Calculated properties

Formula & Symmetry & Functional & Tuned short-range exact-exchange mixing parameter [%] & Spread Ω of the Wannier function used in the optimal tuning [Å²] \\
\hline
Ba₂Sc₂O₅ & Pbam, No. 55 & an optimally tuned hybrid (PBE-based) & 24.8 & 1.54 \\
Zn₄Te₃Se & P4̄3m, No. 215 & an optimally tuned hybrid (PBE-based) & 33.5 & 3.54 \\
RbCuHfS3 & Cmcm & an optimally tuned hybrid (PBE-based) & 30.0 & 2.34 \\
Rb₂MgSnTe₄ & I4̄2m, No. 121 & an optimally tuned hybrid (PBE-based) & 35.5 & 3.05 \\
PbHfS₃ & Pnma, No. 62 & an optimally tuned hybrid (PBE-based) & 25.0 & 3.94 \\
In₂₇BiP₂₆ & F4̄3m, No. 216 & an optimally tuned hybrid (PBE-based) & 25.1 & 3.36 \\
ZnGaPS & R3m, No. 160 & an optimally tuned hybrid (PBE-based) & 24.5 & 3.11 \\
AgCuHgGeS₄ & I4̄, No. 82 & an optimally tuned hybrid (PBE-based) & 25.0 & 2.09 \\
CaGeSe₂ & Pm, No. 6 & an optimally tuned hybrid (PBE-based) & 25.5 & 4.39 \\
wurtzite-stannite Cu2CdGeS4 & Pmn21 & an optimally tuned hybrid (PBE-based) & 26.0 & 0.63 \\
Ga₄TiO₈ & C2/m, No. 12 & an optimally tuned hybrid (PBE-based) & 23.9 & 1.06 \\
benitoite-type BaSi₄O₉ & - & an optimally tuned hybrid (PBE-based) & 35.7 & 0.82 \\
YTa₃O₉ & P2₁/m, No. 11 & an optimally tuned hybrid (PBE-based) & 22.9 & 1.17 \\
AgAlTe2 & I-42d & an optimally tuned hybrid (PBE-based) & 34.7 & 3.07 \\
AgHg₂BS₄ & Pmn2₁, No. 31 & an optimally tuned hybrid (PBE-based) & 23.9 & 2.21 \\
double perovskite barium indium tantalate & - & an optimally tuned hybrid (PBE-based) & 23.7 & 1.45 \\